First-principles data

r²SCAN predicts that an O atom (neighbours Ga at 1.90 Å (which has 4 O), Ga at 1.95 Å (4 O), Zn at 2.09 Å (4 O), In at 2.31 Å (4 O); 2.86 Å from the defect) at an O vacancy (charge +2; the missing O was bonded to 1 In and 2 Ga; nearest metals In at 2.1 Å, Ga at 2.6 Å, Ga at 2.6 Å, In at 3.3 Å and Zn at 3.4 Å) in amorphous InGaZnO4 of low density (5.53 g/cm³) (remark: not checked against measurements; a learned potential made the glass; without the cell's charged background, about 0.2 eV higher per unit of positive charge; with the core hole its sign may differ) has an initial-state O 1s core-level binding energy shift relative to the O average in the defect-free film of 1.58 eV and a ΔE_B(O 1s, initial state) with respect to the same site in the defect-free cell of 0.43 eV.